1. vacancy on the O sublattice at the 180° ferroelectric domain wall on (100) in polar orthorhombic (Pca2₁) ZrO2, tetragonal pattern reversed, polar layers in register, charge 0, defect at (0.25, 0.25, 0.25) in the non-polar parent cell, 4-fold O site, one defect per 51 Å² of wall, wall moving with O crossing the cation plane: HSE06 on r²SCAN+rVV10 geometries (remark: not checked against measurements) easier-direction activation barrier for a domain-wall step across the defect 0.061 eV, energy barrier for the domain wall to step through the defect in the harder direction 0.182 eV, overall energy barrier for the domain wall to pass the defect, easier direction 0.197 eV, overall activation energy for the domain wall to cross the defect, harder direction 0.201 eV, pristine-wall migration barrier for the same area of wall 0.079 eV